Simulation summary

- Ba₃Ca₂O₁₂SrW₂ in #1, (103)-oriented surface: r²SCAN+rVV10 E_surf 1.3 J/m²
- TiTaCu in P4/nmm: r²SCAN, for the best-conducting or the mean polarisation (remark: above a zero of ε1 at 3.07 eV that is too damped to count) ħω_p of the lowest plasmon (most conductive polarisation or polarisation average) 18.31 eV
- Cu₂Si₃Sr₃ in #38: r²SCAN enthalpy of formation -0.3 eV/atom
- trigonal strontium digermanide: r²SCAN enthalpy of formation -0.6 eV/atom
- Ba₃Bi₄O₁₂ in #229: r²SCAN shear modulus of elasticity 74 GPa, elastic modulus 185 GPa
- SbScTe₃ in #160: AMSET (on HSE06's bands) electron mobility in the photodiode 91.2 cm² V⁻¹ s⁻¹, μh (photodiode) 124.9 cm² V⁻¹ s⁻¹
- Sc₂Te₄Zr in #12: r²SCAN bulk modulus 52 GPa
- NaBiPd2F8 in I422: optB86b-vdW magnetic moment 0.0 μB/atom